DFT results

vacant Ga site holding 2 added H near the interface between amorphous SiO2 and the amorphous InGaZnO4 beneath it, 2.6 Å into the a-InGaZnO4 from interface 1 by hybrid DFT (HSE06) (remark: one site in one model; the glass itself may hold the carrier; includes a wider rearrangement of the stack; an unsure charge correction; this method missed its lab check) → thermodynamic charge-state transition energy (+4/+1) measured from the valence band top of amorphous InGaZnO4 0.74 eV
V_O defect in the interface region of a-Al2O3 on a-InGaZnO4, d = 1.6 Å from interface 2 into a-InGaZnO4, first shell 2 In / 2 Zn by HISS (remark: one site in one model; a metastable level in HSE06; the glass itself may hold the carrier; includes a wider rearrangement of the stack; the same calculation in HSE06 missed its lab check) → thermodynamic charge-state transition energy (+1/0) measured from the valence band top of amorphous InGaZnO4 2.81 eV
Si-on-Hf substitutional defect near the amorphous HfO2/amorphous InGaZnO4 heterointerface, 2.5 Å deep in the a-HfO2 layer measured from interface 2, bonded to 6 O by TASK (remark: one site in one model; one charge is only metastable; the glass itself may hold the carrier; includes a wider rearrangement of the stack; the same calculation in HSE06 missed its lab check) → thermodynamic charge-state transition energy (+1/0) measured from the valence band top of amorphous InGaZnO4 -0.02 eV